Calculated properties

* diffusion of the Ni vacancy along the coincidence interface of NiAl(110) with bcc Ta(110), 2:3 interface supercell, azimuthal rotation 0°, misfit strain of 0.1% and 0.1% taken up by Ta: DFT-PBEsol (remark: the same calculation in r2SCAN missed its lab check; an idealized interface) point-defect segregation energy from bulk NiAl (negative if exothermic) 0.02 eV
* diffusion of the interstitial C along the Σ5 (310)[001] symmetric tilt grain boundary in CsCl-type NiAl: RPBE (remark: not checked against measurements) point-defect segregation energy from bulk NiAl (negative if exothermic) -1.57 eV
* diffusion of the Al vacancy along the coincidence interface of NiAl(110) with Ru(0001), 8:15 interface supercell, azimuthal rotation 30°, misfit strain of -0.2% and -2.2% taken up by Ru: DFT-PBEsol (remark: the same calculation in r2SCAN missed its lab check; an idealized interface) point-defect segregation energy from bulk NiAl (negative if exothermic) -0.41 eV